DFT results

| Compound | Method | Energy relative to the initial configuration [eV] |
|---|---|---|
| Si: the Si(001) surface with 3 Cl, 1 P and 1 Si added, structure ba2dfd | r2SCAN meta-GGA | -2.26 |
| HfO2: the (−111) surface of monoclinic HfO2 with 1 N, 1 O and 2 H added, structure dd53fe | r2SCAN meta-GGA | -0.32 |